According to PBE, a neutral vacancy on the S sublattice (VS) in daubréelite (iron chromium sulfide) (28-atom simulation cell, with respect to the elemental phases) has an E_form of 2.94 eV. According to PET-OMat-S (machine-learned potential), a neutral vacancy on the Se sublattice (VSe) (site 2 of 3) in a sheet of Ge4SSe3 (32-atom simulation cell, with respect to the elemental phases) (remark: doubtful: it relaxed to a cell whose proportions differ from the given one's by over 8%) has an E_form of 2.04 eV.